formula  symmetry  functional  remark  Poisson's ratio (Hill)  longitudinal acoustic velocity (polycrystalline average) [km s⁻¹]  speed of sound (shear waves, polycrystal) [km s⁻¹]  Debye temperature from elastic constants [K]
Ba2LaFeO6  Fm-3m, #225  HSE06 hybrid DFT  not the ground state  0.312  5.723  2.993  407.0